formula	symmetry	case	method	remark	result
LaFBrI	R3m	Te_{I}, sublattice concentration 1/7	optB88-vdW	-	net spin moment of the cell 1 μB; largest spin moment on one atom 0.675 μB
monoclinic wolframite-type copper tungstate	-	Zn_{W}, sublattice concentration 1/4	r2SCAN	not the ground state	net spin moment of the cell 2.002 μB; largest spin moment on one atom 0.982 μB
K3Ta2BiO9	P-3m1	Hf_{Ta}, sublattice concentration 1/4	HSE06	doubtful	net spin moment of the cell 1 μB
Mo2S2SeTe	-	P_{Se} in a sheet, sublattice concentration 1/6	PBEsol	-	net spin moment of the cell 1 μB; largest spin moment on one atom 0.208 μB